First-principles data

| compound | symmetry | method | calculated bandgap energy [eV] |
|---|---|---|---|
| TiPt4Al3 | P4/mmm | N12 | 0.0 |